Calculated properties

Crystal, Space group, Functional, Result
triclinic IrSi3P3, P1, r2SCAN meta-GGA, energy above the convex hull 114 meV atom⁻¹; E_coh per atom 4.89 eV per atom; density 5.25 g cm⁻³; DFT+SOC formation energy -0.414 eV per atom
BaAcON, Pca21, r²SCAN+rVV10, ΔHf -2.0 eV per atom
orthorhombic Sr2RhSi, Amm2, r2SCAN meta-GGA, optical reflectivity R at 450 nm 53 %; optical reflectivity R at 550 nm 49 %; optical reflectivity R at 633 nm 52 %; optical reflectivity R at 650 nm 52 %
monoclinic La4Al6O15, C2/c, r2SCAN meta-GGA, calculated electronic band gap 5.1 eV